Computed values

Formula, Case, Functional, Remark, ΔBE(Zn 2p3/2) vs. the substrate peak [eV], "Zn 2p3/2 XPS shift due to initial-state effects, measured from the substrate's own peak [eV]", ΔBE_final(Zn 2p3/2) vs. substrate peak [eV]
"fluorinated wurtzite ZnO(10-10), with 11.9 F per nm²", "surface Zn atom (bonded to 2 O and F, and to F of the adsorbate; 2.7 Å below the adsorbate-free surface's top heavy atom) beside reacted WF6 (split into F5W (on O and Zn) and F (on Zn)), coverage 0.75 per nm²", r²SCAN ΔSCF on r²SCAN+rVV10 geometries, "its lab check passed, but had no case like this; the surface is metastable, as it has a lower form; other products may be lower", 0.74, 0.29, 0.45